Computed values

According to r²SCAN shifted to the HSE06 gap, Na₃NpF₇ (Cm, #8) has an index of refraction at 20° to the a-axis for a wavelength of 589 nm of 1.42, a refractive index n for 589 nm light polarised at 56° to the c axis of 1.43 and a refractive index n along [010] at λ = 589 nm of 1.44. According to r²SCAN shifted to the HSE06 gap, gamma-Zn₃(PO₄)₂ has a refractive index n for 589 nm light polarised at 54° to the c axis of 1.63, a refractive index n along [010] at λ = 589 nm of 1.67 and an index of refraction at 24° to the a-axis for a wavelength of 589 nm of 1.67. According to r²SCAN shifted to the HSE06 gap, CdSnGeO5 (C2/c) has an index of refraction at 24° to the a-axis for a wavelength of 589 nm of 1.89, a refractive index n for 589 nm light polarised at 48° to the c axis of 1.91 and a refractive index n along [010] at λ = 589 nm of 1.94. At the r²SCAN+U+rVV10 shifted to the HSE06 gap level, FeAuBr₃Cl (P1, #1) shows a refractive index n for 589 nm light polarised at 31° to the c axis of 2.22, a refractive index at 589 nm in a direction 30° from the b axis of 2.47 and an index of refraction at 53° to the a-axis for a wavelength of 589 nm of 2.91. At the r²SCAN shifted to the HSE06 gap level, Pr(HCO2)3 (R3m) shows an ordinary refractive index at 589 nm of 1.72 and a refractive index n_c at 589 nm of 1.70. According to r²SCAN+rVV10 shifted to the HSE06 gap, LaCuMgTe₃ (P2₁/m, #11) has a RI (589 nm, ⊥ bc plane) of 3.42, a refractive index n along [010] at λ = 589 nm of 3.52 and a refractive index n_c at 589 nm of 3.75. At the r²SCAN+rVV10 shifted to the HSE06 gap level, C₆H₄Br₂O₂S (Cc, #9) shows a refractive index n along [010] at λ = 589 nm of 1.82, a refractive index nearly perpendicular to (100) at a wavelength of 589 nm of 1.91 and a refractive index n for 589 nm light polarised at 6° to the c axis of 1.96. According to r²SCAN+rVV10 shifted to the HSE06 gap, Rb₂AgCrS₄ (Fddd, #70) has a refractive index along the a axis at 589 nm of 2.73, a refractive index n along [010] at λ = 589 nm of 2.36 and a refractive index n_c at 589 nm of 2.24. According to r²SCAN+rVV10 shifted to the HSE06 gap, DyPaS₄ (P2/m, #10) has a refractive index nearly perpendicular to (100) at a wavelength of 589 nm of 2.43, a refractive index n along [010] at λ = 589 nm of 2.74 and a refractive index n for 589 nm light polarised at 8° to the c axis of 2.78. According to r²SCAN+rVV10 shifted to the HSE06 gap, C₃H₉N₃O₃ (P1̄, #2) has a refractive index at 589 nm for light polarized nearly perpendicular to the ab plane of 1.42, an index of refraction at 40° to the a-axis for a wavelength of 589 nm of 1.62 and a refractive index at 589 nm in a direction 47° from the b axis of 1.65. At the r²SCAN+U+rVV10 shifted to the HSE06 gap level, RbMnSeCl₆ (P1, #1) shows a refractive index n for 589 nm light polarised at 43° to the c axis of 1.50, an index of refraction at 35° to the a-axis for a wavelength of 589 nm of 2.03 and a refractive index at 589 nm in a direction 32° from the b axis of 2.15. At the r²SCAN+rVV10 shifted to the HSE06 gap level, SrLaAgSe₃ (Cmcm, #63) shows a refractive index along the a axis at 589 nm of 2.79, a refractive index n along [010] at λ = 589 nm of 2.76 and a refractive index n_c at 589 nm of 2.75. According to r²SCAN shifted to the HSE06 gap, KHgAlF₆ (P3̄1c, #163) has an ordinary refractive index at 589 nm of 1.47 and a refractive index n_c at 589 nm of 1.42. At the r²SCAN shifted to the HSE06 gap level, Sr₂ZnZrS₅ (Cmc2₁, #36) shows a refractive index along the a axis at 589 nm of 2.76, a refractive index n along [010] at λ = 589 nm of 2.69 and a refractive index n_c at 589 nm of 2.59. At the r²SCAN+rVV10 shifted to the HSE06 gap level, RbLi2InBr6 (R-3) shows an ordinary refractive index at 589 nm of 1.81 and a refractive index n_c at 589 nm of 1.78. According to r²SCAN shifted to the HSE06 gap, Sr₃B₂S₆ (C2/c, #15) has an index of refraction at 41° to the a-axis for a wavelength of 589 nm of 2.02, a refractive index n for 589 nm light polarised at 29° to the c axis of 2.22 and a refractive index n along [010] at λ = 589 nm of 2.22. According to r²SCAN+rVV10 shifted to the HSE06 gap, C22H24O16Pr2 (P-1) has an index of refraction at 14° to the a-axis for a wavelength of 589 nm of 1.57, a refractive index at 589 nm in a direction 29° from the b axis of 1.79 and a refractive index n for 589 nm light polarised at 27° to the c axis of 1.81. According to r²SCAN+rVV10 shifted to the HSE06 gap, C6H5O3N (P21/m) has a refractive index n along [010] at λ = 589 nm of 1.49, a refractive index n_c at 589 nm of 1.97 and a RI (589 nm, ⊥ bc plane) of 2.09. According to r²SCAN+rVV10 shifted to the HSE06 gap, K₂RuCl₆ (C2/m, #12) has a refractive index n along [010] at λ = 589 nm of 2.04, a refractive index n for 589 nm light polarised at 44° to the c axis of 2.04 and an index of refraction at 30° to the a-axis for a wavelength of 589 nm of 2.20. According to r²SCAN shifted to the HSE06 gap, Zr₃Ni₄Bi₂Sb₂ (I4̄2m, #121) has an ordinary refractive index at 589 nm of 5.44 and a refractive index n_c at 589 nm of 5.50. According to r²SCAN+rVV10 shifted to the HSE06 gap, CsNaIrCl6 (P312) has an ordinary refractive index at 589 nm of 1.76 and a refractive index n_c at 589 nm of 1.88. According to r²SCAN+rVV10 shifted to the HSE06 gap, TlPbPmBr6 (P-31c) has an ordinary refractive index at 589 nm of 2.10 and a refractive index n_c at 589 nm of 2.04. According to r²SCAN+U+rVV10 shifted to the HSE06 gap, NiSnCl₆ (P3̄1c, #163) has an ordinary refractive index at 589 nm of 1.95 and a refractive index n_c at 589 nm of 1.91. According to r²SCAN shifted to the HSE06 gap, SrCa₂V₂O₈ (R3̄m, #166) has an ordinary refractive index at 589 nm of 2.02 and a refractive index n_c at 589 nm of 2.05.